DFT results

amorphous InGaZnO4 of low density (4.75 g/cm³), O atom (of a hydroxyl; neighbours In at 2.08 Å (which has 4 O), In at 2.18 Å (6 O); H at 0.977 Å; 0.98 Å from the defect) at interstitial H (charge -1; as a hydroxyl; nearest metals In at 2.6 Å, Zn at 2.7 Å, In at 2.7 Å, Ga at 3.0 Å and Ga at 3.1 Å) by LAK ΔSCF on r2SCAN geometries (remark: a learned potential made the glass; metals trap two of the electrons, and in HSE06 such forms are almost never as stable as charge +1; without the cell's charged background, about 0.2 eV higher per unit of positive charge) => core-level O 1s binding-energy shift (relative to its element's mean in the defect-free film) 1.23 eV
gaseous Zr(SH)2⁺, cation of: bis(sulfanyl)zirconium by ωB97M-V//ωB97X-D3(BJ) => ground-state spin multiplicity 2
amorphous oxide with a metal composition of In:Ga:Zn = 1:3:2, O atom (neighbours Ga at 1.83 Å (which has 4 O), Ga at 1.89 Å (3 O), Ga at 1.91 Å (5 O); 2.71 Å from the defect) at an O vacancy holding one H (charge 0; as H on metal; the missing O was bonded to 3 Ga; nearest metals Ga at 1.7 Å, Ga at 2.0 Å, Ga at 2.1 Å, Ga at 3.4 Å and Ga at 3.6 Å) by LAK on r2SCAN geometries (remark: not checked against measurements; a learned potential made the glass; this form is never the stable one in HSE06) => isotropic ¹⁷O hyperfine coupling -41.2 MHz, principal ¹⁷O hyperfine value (smallest in size) -33.7 MHz, principal ¹⁷O hyperfine value (middle in size) -34.0 MHz, principal ¹⁷O hyperfine value (largest in size) -55.8 MHz
Ir(PF3)3(ads) → Ir(PF3)2(ads) + PF3(ads) on IrSi(011) with Si termination, axes b < a < c by r2SCAN+rVV10//rev-vdW-DF2 (remark: the same calculation in rev-vdW-DF2 missed its lab check; the saddle has no imaginary mode on a rigid slab) => activation barrier from the adsorbed reactant 0.88 eV